Simulation summary

OH-terminated a-WO3 (4.1 OH/nm²) as a model for tungsten native oxide, reaction O-H* + Hf(NEtMe)4 → O-Hf(NEtMe)3* + HNEtMe (Hf(NEtMe)4 = tetrakis(ethylmethylamido)hafnium), 1.46 nm² slab cell, gas phase at 10 Pa / transition-state theory on optB88-vdW//r2SCAN+rVV10 (remark: r2SCAN+rVV10 missed its lab check on sticking probabilities; an upper limit; no saddle was found; one patch of a glass that a learned potential made) / log10 of the site-normalised net rate (s⁻¹) at 150 °C, parallel reactions not considered: 4.1 / log10 of the site-normalised net rate (s⁻¹) at 250 °C, parallel reactions not considered: 4.1 / log10 of the site-normalised net rate (s⁻¹) at 350 °C, parallel reactions not considered: 4.0 / log10 of the site-normalised net rate (s⁻¹) at 450 °C, parallel reactions not considered: 4.0